Computed values

The band of the antisymmetric Si-C stretch of CH3 bonded to Si (mixed with the rock of CH3 bonded to Si; one mode per cell) at the reacting site after the step S-H* + SiMe3(NMe2) → S-SiMe3* + HNMe2 on zincblende ZnS(110) surface with one H2S adsorbed per surface Zn atom and 1/3 of the molecules dissociated to SH + H (supercell cross-section 1.2 nm²) was studied in r2SCAN+rVV10 (remark: the product may have lower forms), where its harmonic frequency equals 705 cm^-1 and its harmonic wavenumber ν̃ of the deuterated analogue (D instead of H) equals 569 cm^-1.

Within HISS, an O vacancy near the interface of orthorhombic HfO2(100) on amorphous SiO2 (3.0 Å into orthorhombic HfO2 from interface 2, site bonded to 4 Hf) (remark: one site in one model; a metastable level in HSE06; the defect moves or rebonds away from this site; a nearby site is lower; a lower state of another sort isn't counted; the same calculation in HSE06 missed its lab check) is found to have an ε(+2/+1) − E_VBM (orthorhombic HfO2) of 5.31 eV.

Within DD-PBE0 on HSE06 geometries, a titanium-on-silicon substitution paired with oxygen in an interstitial position in 4H-SiC (P6_3mc) (4H polytype, charge +1, spin 1/2, on the quasi-cubic site of Si, about Cs symmetry, nucleus: Ti with 1 O at 1.93 Å and 5 C at 1.97 to 2.83 Å, part of the defect, 2.35 Å from the atom with the most spin) is found to have a spin density integrated over the atom's Voronoi cell of 0.139 electrons.

MoOCl4 adsorbed on Mo(110) with an Si precoverage of 10.7 nm⁻² (cell cross-section 1.12 nm^2) was studied in r2SCAN+rVV10//rev-vdW-DF2 (remark: the same calculation in rev-vdW-DF2 missed its lab check on clean surfaces; the surface itself rearranges; an adsorbed state may be short-lived; it may split as it lands; a ligand has nearly left the adsorbed molecule; the clean surface was searched harder than the layer), where its change in adsorption energy relative to the clean surface (positive = weaker binding) equals 3.54 eV.

Within DFT-r2SCAN, Ti5Si3 (P6_3/mcm) (Mn5Si3-type, uniaxial tension along [2-1-10], other stress components relaxed) (remark: run without spin, though a magnetic state lies lower at the highest stress) is found to have a deformation energy ΔE at 1% strain in tension of 1.2 meV/atom, a deformation energy ΔE at 2.5% strain in tension of 7.2 meV/atom, a deformation energy ΔE at 5% strain in tension of 27.6 meV/atom, a deformation energy ΔE at 7.5% strain in tension of 59.5 meV/atom, a deformation energy ΔE at 10% strain in tension of 101.1 meV/atom and a deformation energy ΔE at 12.5% strain in tension of 150.8 meV/atom.

polar orthorhombic (Pca21) Hf0.5Zr0.5O2 with Lu on 6.25% of the cation sites and compensating vacancies on 1.56% of the O sites ((111) film at +2% biaxial strain, one quasi-random Hf15Zr15Lu2O63 cell, uniform polarization reversal with oxygen crossing the cation planes, through Pbcm) was studied in DFT (LDA) (remark: not checked against measurements), where its ferroelectric switching energy barrier equals 165.3 meV per formula unit, its E_reversed − E_initial (dopants fixed in place) equals -4.2 meV per formula unit and its switched charge density along c divided by two (Ps) equals 69.2 μC/cm².

Within DFT-r2SCAN, an O atom (bonded to 1 In and 2 Ga; 3.62 Å from the defect) at an O vacancy (charge +2; the missing O was bonded to 1 In, 1 Ga and 1 Zn; nearest metals Zn at 2.4 Å, Ga at 2.8 Å, In at 2.9 Å, Ga at 3.1 Å and Ga at 3.2 Å) in amorphous 1:2:1 indium-gallium-zinc oxide (remark: such values missed their lab check; a learned potential made the glass) is found to have a ¹⁷O quadrupole coupling C_Q (eQV_zz/h) of 5.11 MHz and an electric field gradient asymmetry parameter of 0.57.

Within r2SCAN+rVV10, barium-doped Hf0.5Zr0.5O2, monoclinic P21/c polymorph, 6.25% cation-site substitution, 3.12% of O sites vacant as compensation (+2% biaxial strain relative to the polar phase's (111) plane, lowest-energy orientation for this phase, one Hf15Zr15Ba2O62 SQS cell) (remark: not checked against measurements; the polar phase is strongly distorted) is found to have a relative energy with respect to the ferroelectric Pca2_1 film of -4.3 meV per formula unit.

Vacancy-assisted calcium migration in Ru (P6_3/mmc) (Ru-site substitutional–vacancy pair, vacancy also on the Ru site) was studied in DFT-r2SCAN (remark: not checked against measurements), where its migration barrier in all three dimensions equals 2.32 eV and its solute–vacancy binding energy (positive = attractive) equals 0.86 eV.

Cobalt in an interstitial position in diamond-cubic Ge (Fd-3m) (within the relaxation time approximation at 300 K, 1 × 10^20 defects per cm^3, each with charge +1 and 2 unpaired electrons, no scattering by free carriers) was studied in PBEsol (partly with r2SCAN force constants) + T-matrix and Boltzmann transport (remark: the same calculation in r2SCAN missed its lab check on dopants that give free carriers; leaves out scattering by the defect's spin or reorientation; the host's gap nearly or wholly closes in this functional; sensitive to a small gap between the defect's levels), where its frequency below which phonons contribute 50% of κL equals 0.94 THz and its MFP at the 50% point of the phonon thermal conductivity accumulation function equals 780 nm.

antipolar Pbca-HfO2 with 6.25% of the host cations replaced by erbium and 1.56% of the oxygen sites left vacant to compensate (+2% biaxial strain relative to the polar phase's (111) plane, lowest-energy orientation for this phase, one Hf30Er2O63 SQS cell) was studied in r2SCAN+rVV10 (remark: not checked against measurements), where its relative energy with respect to the ferroelectric Pca2_1 film equals -10.7 meV per formula unit.

An O atom (bonded to 4 In at 2.12 to 2.39 Å) in In-Zn-O in the amorphous phase (In:Zn at. ratio 5:1) (defect-free, melt-quenched sample 6) was studied in HSE06 on r2SCAN geometries (remark: such values missed their lab check; a learned potential made the glass), where its ¹⁷O quadrupole coupling C_Q (eQV_zz/h) equals 2.20 MHz.

Within r2SCAN+rVV10, the band of the antisymmetric In-C stretch of CH3 bonded to In (one mode per cell) at the reacting site after the step InMe3 → InMe2* + Me* on bare Rh(111) surface (supercell cross-section 1.0 nm²) (remark: the product may have lower forms) is found to have a ⟨d⟩ of the stretching bonds of 2.183 Å and a k∥ (Cartesian, interatomic, along the bond) of 7.7 eV/Å².

The reaction Ba* + F* + CH3OH(g) → Ba(OCH3)* + HF(g) at a top Ba atom (originally bonded to 7 F) on (111) facet of BaF2 (1.48 nm^2 surface supercell) was studied in ωB97M-V//r2SCAN+rVV10 (remark: not checked against measurements), where its ΔE_rxn for the ligand-uptake step equals 0.90 eV.

An In atom (with a share of the trapped electrons; neighbours O at 2.15, 2.18, 2.20, 2.27 and 2.31 Å; nearest metal Zn at 2.62 Å; 2.53 Å from the defect) at interstitial H (charge -1; as a hydroxyl; nearest metals Ga at 2.4 Å, In at 2.5 Å, Ga at 2.5 Å, Zn at 2.6 Å and Zn at 2.6 Å) in amorphous 5:1:6 indium-gallium-zinc oxide was studied in DFT-r2SCAN (remark: such values missed their lab check, which had only other elements; a learned potential made the glass; it may ionize in a larger cell; metals trap two of the electrons, and in HSE06 such forms are almost never as stable as charge +1; includes a lasting rearrangement of the glass), where its C_Q(¹¹⁵In) equals -166 MHz and its electric field gradient asymmetry parameter equals 0.51.

Within HSE06 on r2SCAN geometries, a Zn atom (neighbours O at 1.88, 1.95, 2.01 and 2.01 Å; nearest metal Zn at 2.89 Å; 2.44 Å from the defect) at interstitial H (charge +1; as a hydroxyl; nearest metals Zn at 2.4 Å, Zn at 2.4 Å, Zn at 2.4 Å, Ga at 2.6 Å and Zn at 2.8 Å) in Ga-Zn-O in the amorphous phase (Ga:Zn at. ratio 1:2) (remark: such values missed their lab check; a learned potential made the glass; includes a lasting rearrangement of the glass) is found to have a nuclear quadrupole coupling constant C_Q of ⁶⁷Zn of 21.6 MHz and an electric field gradient asymmetry parameter of 0.79.

gaseous Co(iPr-amd)2 (name: bis(N,N'-diisopropylacetamidinato)cobalt) was studied in ωB97M-V//ωB97X-D3(BJ) (remark: not checked against measurements), where its adiabatic ionization potential equals 6.62 eV.

Within r2SCAN on r2SCAN+rVV10 geometries, a C atom (in CH3In; bonded to 3 H and In) of reacted InMe3 (split into CH3In (on Cu) and 2 × CH3 (on Cu)) on pristine Cu(100) (surface coverage 0.99 nm⁻²) (remark: other products may be lower) is found to have a ground-state Bader charge of C of -0.40 e.

The band of the Si-O stretch of O bonded to Hf and Si (mixed with the Hf-O stretch of O bonded to Hf and Si; one mode per cell) at the reacting site after the step O-HfCl3* + H2 → O-HfHCl2* + HCl (earlier: HfCl4 binds at O-H and loses Cl as HCl) on SiO2(101) (α-cristobalite, 4.9 single silanols/nm²) (supercell cross-section 1.6 nm²) was studied in HSE06-D3(BJ) (remark: the product may have lower forms), where its ⟨d⟩ of the stretching bonds equals 1.614 Å.

MgZnO2 (Pmc2₁) with Sn replacing 3.12% of the Mg atoms, a dopant density of 6.6×10²⁰ cm⁻³ (neutral dopants arranged periodically in an ordered alloy, fixed undoped r2SCAN cell, without spin-orbit interaction) was studied in DFT-r2SCAN (remark: not checked against measurements), where its theoretical band center of the Sn s-derived in-gap state above the valence band edge equals 1.55 eV, its theoretical lower edge of the Sn s gap level relative to the VBM equals 1.45 eV, its theoretical maximum energy of the Sn s-like band in the gap above the valence band edge equals 1.58 eV, its occupancy of the Sn s gap level equals 100 % and its Sn s gap level, fraction on Sn equals 28 %.

The reaction O-H* + O-Ta(NtBu)(NEt2)2* → (O)2Ta(NtBu)(NEt2)* + HNEt2 (later ligand exchange; following O-H* + Ta(NtBu)(NEt2)3 → O-Ta(NtBu)(NEt2)2* + HNEt2; the grafted Ta is bonded to two O and one OH of the surface) on monoclinic HfO2(001) bearing 7.6 bridging OH per nm² (hydroxylated) (slab area 1.06 nm² per cell) was studied in RPBE//r2SCAN+rVV10 (remark: r2SCAN+rVV10 missed its lab check on barriers), where its activation energy equals 0.56 eV and its E(TS) − E(adsorbed products) equals 1.16 eV.

Within r2SCAN-D4//ωB97X-D3(BJ) (ωB97X-V for some structures), the gas-phase addition MoO2(acac)2 + SiH4 → Mo(SiH3O)(acac)2(OH) (acac: acetylacetonate) (remark: not checked against measurements) is found to have an activation enthalpy at 298 K relative to the separated reactants on the singlet surface of 103.0 kJ mol⁻¹.

Within rev-vdW-DF2, SiHI2 adsorbed on Ru/Si-terminated CsCl-type RuSi(110) precovered with 2.1 tmm per nm² (0.97 nm² cell, tmm: trimethylenemethane) (remark: this method missed its lab check on clean surfaces) is found to have a formation energy relative to HI(g), SiH4(g) and H2(g) of -3.43 eV and a change in adsorption energy relative to the clean surface (positive = weaker binding) of 0.07 eV.

An ordered monolayer of the phosphonic acid C18H39O3P (R-PO(OH)2 → RPO3H* + ½ H2, R = octadecyl) on bare Co(0001) (3.81 molecules per nm², 1 per cell) was studied in optB88-vdW on rev-vdW-DF2 geometries (remark: this kind of calculation missed its lab check; such changes were mostly too negative; noisy by about 0.05 eV), where its WF shift vs. uncoated substrate equals -1.45 eV.

Within r2SCAN+rVV10, polar orthorhombic (Pca21) HfO2 with Sc on 12.5% of the cation sites and compensating vacancies on 3.12% of the O sites ((111) thin film, in-plane biaxial strain 0%, one Hf28Sc4O62 quasirandom supercell, homogeneous ferroelectric switching with the path passing through the tetragonal polymorph) (remark: this method missed its lab check; the tetragonal structure is distorted; real films switch at far lower fields) is found to have a forward-switching intrinsic Ec, from the steepest gradient of the energy–polarization path of 17.0 MV/cm and a backward-switching intrinsic Ec, from the steepest gradient of the energy–polarization path of 8.4 MV/cm.

Within harmonic transition-state theory on r2SCAN+rVV10//rev-vdW-DF2, the reaction SiH2I2* → SiHI2* + H* on Si-terminated C54-TiSi2(111) precovered with 4.4 CH3CH(CH3)O per nm² (1.36 nm² cell) (remark: the same calculation in rev-vdW-DF2 missed its lab check on clean surfaces' barriers; the surface itself rearranges; the layer rearranges into a lower form than its reference; an adsorbed state may be short-lived; the layer has a lower arrangement that the search missed; counts from the reactant's rearranged layer; the top may be too high, as its layer is in a higher form than the reactant's; the search may have missed a lower arrangement of the layer) is found to have a log10 k_fwd (s⁻¹) at 200 °C of -11.5, a log10 k_fwd (s⁻¹) at 300 °C of -7.3 and a log10 k_fwd (s⁻¹) at 400 °C of -4.4.

a single Mn atom inserted into an organosilicate glass network (SiCOH) with a 2:3 ratio of methyl groups to Si atoms (εF = Eg/2, referenced to the VBM) was studied in PBEsol on r2SCAN geometries (remark: not checked against measurements; the glass is a bond-switching model; a higher charge may be more stable; no lower charge was tried), where its lowest-energy charge state equals 0.00 e.

A zirconium-on-palladium substitution in Pd2Si (P-62m) (most stable of the symmetry-inequivalent sites, chemical-potential limits from the pure elements or the onset of spontaneous vacancies, other compounds neglected) was studied in DFT-r2SCAN (remark: not checked against measurements; the whole cell distorts, so it may depend on the cell's size), where its dissolution energy of Zr from bulk Zr (Pd-rich) equals -0.31 eV and its dissolution energy of Zr from bulk Zr (Si-rich) equals -1.35 eV.

Within LAK ΔSCF on r2SCAN geometries, a Hf atom (bonded to 5 O at 2.05 to 2.42 Å and 1 Ti at 3.03 Å; 3.8 Å from the defect's centre; 2.7 Å into the orthorhombic Hf0.5Zr0.5O2 from the electrode's outer plane that the polarization points away from) at F on O's site (1.4 Å outside the electrode's outer plane that the polarization points away from) in a stack of orthorhombic-phase Hf0.5Zr0.5O2 with TiN(111) top and bottom electrodes (remark: atoms' shifts narrowly missed their lab check; one small model of the interface; atoms move off their sites; the stack's own moments are left out; without the defect, a final state screened by an electron from the metal, up to 1 eV under the poorly screened one; a final state screened by an electron from the metal, up to 1 eV under the poorly screened one; the frozen core made Hf's shifts 21% too large in test molecules) is found to have a defect-induced shift in the Hf 4f binding energy of the same atom of -0.26 eV.

The C_Ni–O_Ni defect pair, with both C and O off-center, in AlNi (Pm-3m) (CsCl prototype, 108-site cell, d(C–O) = 2.73 Å, d(site–site) = 2.86 Å, no host neighbors in common, C coordination 1 Ni + 4 Al, O coordination 4 Al) was studied in PBEsol on rescaled r2SCAN geometries (remark: not checked against measurements; the lone C has another site of nearly the same energy; may include binding to the vacancies beside the guests), where its E_bind (> 0 attractive, < 0 repulsive) equals 1.206 eV.

Within DFT-PBEsol, Co at the coincidence boundary between Rh (111) and Ti (0001) (1.00 nm² of interface per solute atom, supercell with 16:13 surface cells, rotation angle 13.9°, in-plane strains in Ti of 1.6% and 1.6%) (remark: the same calculation in r2SCAN missed its lab check; an idealized interface, with no sites tried inside the Ti; a lower structure may exist; the conductor would break within itself first) is found to have a Rice-Wang change in work of separation per solute atom, solute on the Rh fracture surface (negative if embrittling) of -0.08 eV.

Within DFT-r2SCAN, an O atom (bonded to 1 In and 2 Ga; 3.99 Å from the defect) at interstitial H (charge +1; as a hydroxyl; nearest metals Ga at 2.4 Å, Ga at 2.4 Å, In at 2.8 Å, In at 2.9 Å and Ga at 3.0 Å) in In-Ga-O in the amorphous phase (In:Ga at. ratio 1:1) (remark: such values missed their lab check; a learned potential made the glass; includes a lasting rearrangement of the glass) is found to have a ¹⁷O quadrupole coupling C_Q (eQV_zz/h) of 4.88 MHz and an electric field gradient asymmetry parameter of 0.23.